Calculated properties

Q: What does SevenNet-0 (machine-learned potential) give for rhombohedral BeSe2Te3Zn4 (R3m)?
A: The lowest optical phonon frequency at Γ (imaginary shown as negative) is 24.29 cm⁻¹.

Task: estimate the DFT-PBEsol result for cubic Fe4TaV (F-43m) (remark: doubtful).
Answer: lowest optical phonon frequency at Γ (imaginary shown as negative) 124.5 cm⁻¹

Task: estimate the HSE06+D3 result for rhombohedral S (R-3) (at a pressure of 1.5 GPa).
Answer: lowest optical phonon frequency at Γ (imaginary shown as negative) 92.56 cm⁻¹

Task: estimate the DFT-PBEsol result for tetragonal Al5NiRh4 (P4/mmm).
Answer: lowest optical phonon frequency at Γ (imaginary shown as negative) 81.29 cm⁻¹

Task: estimate the DFT-PBEsol result for hexagonal Mn5Ni (P-62m).
Answer: lowest optical phonon frequency at Γ (imaginary shown as negative) 193.8 cm⁻¹

Task: estimate the PET-MAD-S 1.6 (machine-learned potential) result for trigonal ordered Ta0.5Nb0.5As (P3m1).
Answer: lowest optical phonon frequency at Γ (imaginary shown as negative) -42.41 cm⁻¹

Task: estimate the SevenNet-l3i5 (machine-learned potential) result for USnO4 (I41/amd).
Answer: lowest optical phonon frequency at Γ (imaginary shown as negative) -134.7 cm⁻¹

Q: What does PET-OMat-S (machine-learned potential) give for hexagonal GeRu2 (P63/mmc)?
A: The lowest optical phonon frequency at Γ (imaginary shown as negative) is -104.8 cm⁻¹.